First-principles data

When an O atom (bonded to 1 In and 3 Zn; 3.10 Å from the defect) at an O vacancy (charge 0; the missing O was bonded to 1 In and 3 Zn; nearest metals In at 1.7 Å, Zn at 1.8 Å, Zn at 1.9 Å, Zn at 2.3 Å and Zn at 3.4 Å) in In-Zn-O in the amorphous phase (In:Zn at. ratio 1:3) is calculated with r2SCAN meta-GGA (remark: such values missed their lab check; a learned potential made the glass), the ¹⁷O NMR quadrupolar coupling parameter C_Q is 4.03 MHz and the EFG asymmetry parameter η is 0.49. When the gas-phase dissociative electron attachment e⁻ + CFClI2 → CFI2⁻ + Cl is calculated with ωB97M-V//ωB97X-D3(BJ) (remark: not checked against measurements), the thermochemical threshold at 0 K is 0.70 eV. We ran rev-vdW-DF2 on Pt/TiN(100) (single adatom, bare surface) (remark: the same calculation in r2SCAN+rVV10 missed its lab check on barriers) and found that its hopping diffusion barrier E_hop along the lowest-barrier direction is 0.058 eV. When a Ga atom (bonded to 5 O; to 4 O without the defect; 2.66 Å from the defect) at interstitial H (charge -1; as a hydroxyl; nearest metals Zn at 2.3 Å, Zn at 2.4 Å, Ga at 2.7 Å, Zn at 2.7 Å and Ga at 2.7 Å) in amorphous multicomponent oxide with In, Ga and Zn cations in a mole ratio of 2:2:1 is calculated with r2SCAN meta-GGA (remark: such values missed their lab check; a learned potential made the glass; the structure isn't a minimum in HSE06; metals trap two of the electrons, and in HSE06 such forms are almost never as stable as charge +1), the ⁷¹Ga quadrupolar coupling constant C_Q is -10.8 MHz and the EFG asymmetry parameter η is 0.45. When RuO4 adsorbed on a full inhibitor layer of acetic acid (bound by AcOH + OH* → C2H3O2* + H2O; 3.4 per nm²) on amorphous SiO₂ film surface with an areal OH density of 4.1/nm² (1.45 nm² cell) is calculated with transition-state theory on HSE06-D3(BJ)//r2SCAN+rVV10 (remark: not checked against measurements; one patch of a glass that a learned potential made; the slab has a lower form; with estimated vibrations), the Arrhenius desorption activation energy of the intact molecule at 250 °C is 0.47 eV, the decadic logarithm of the molecular desorption rate constant in s⁻¹ at 150 °C is 9.8, the decadic logarithm of the molecular desorption rate constant in s⁻¹ at 250 °C is 10.9 and the decadic logarithm of the molecular desorption rate constant in s⁻¹ at 350 °C is 11.6. When the Pdᵢ defect in monoclinic Ga₂O₃ (in the lowest form on its migration path) is calculated with DFT (PBEsol) (remark: a rival form or path lies close; not checked against measurements), the min eig(P_ij), elastic dipole tensor, q = +2, E_F − E_VBM = 0 (positive for expansion) is 7.8 eV, the middle of the three eigenvalues of the elastic dipole P, charge state q = +2, Fermi level pinned at the VBM, P > 0 for expansion is 18.6 eV and the largest principal value of the elastic dipole tensor in charge state +2 with the Fermi level at the VBM (positive for lattice expansion) is 24.9 eV. We ran transition-state theory on rev-vdW-DF2//r2SCAN+rVV10 on trihydrido(trimethylamine)aluminium adsorbed on a full inhibitor layer of aniline (bound by aniline → C6H6N* + ½ H2; 1.9 per nm²), less one molecule per cell, on bare Ru(0001) surface (1.57 nm² cell) (remark: not checked against measurements; with estimated vibrations) and found that its Arrhenius desorption activation energy of the intact molecule at 250 °C is 3.70 eV, its decadic logarithm of the molecular desorption rate constant in s⁻¹ at 150 °C is -27.1, its decadic logarithm of the molecular desorption rate constant in s⁻¹ at 250 °C is -18.7 and its decadic logarithm of the molecular desorption rate constant in s⁻¹ at 350 °C is -13.0. When the reaction H* + H* → H2(g) (recombinative desorption) at neighbouring atoms of two dimers in one row (Si-H and Si-H) on otherwise clean Si0.25Ge0.75(001)-2×1, strained to the lattice of Si (−3.0%) (2.36 nm² cell) is calculated with transition-state theory on r2SCAN+rVV10 (remark: this method missed its lab check on barriers; a state with two lone dangling bonds may have a lower, spin-polarized form; one random arrangement of the alloy), the base-10 logarithm of the barrier-crossing rate constant in s⁻¹ at 300 °C is -3.5, the base-10 logarithm of the barrier-crossing rate constant in s⁻¹ at 400 °C is -1.0 and the base-10 logarithm of the barrier-crossing rate constant in s⁻¹ at 500 °C is 0.9.